DFT results

formula, space group, theory, result, experiment
galena (lead(II) sulfide), -, HSE03, calculated minimum direct energy gap 0.597 eV, "smallest direct gap = 0.41 eV (rocksalt, 300 K, direct)"
TaAsI, P-6m2, DFT-LDA, ΔEf -0.2 eV per atom, -